Simulation summary

1. Ag2ZnSiSe4 in P1: MACE-MPA-0+D3(BJ) (machine-learned potential) G_VRH 12.00 GPa, VRH-averaged elastic modulus E 32.45 GPa, highest zone-center phonon frequency of the computed cell 424.7 cm⁻¹, total energy with respect to the I-4-ordered phase 41.62 meV/atom, polycrystalline Poisson's ratio ν (Hill average) 0.352, polycrystalline longitudinal elastic wave velocity vl 3.062 km s⁻¹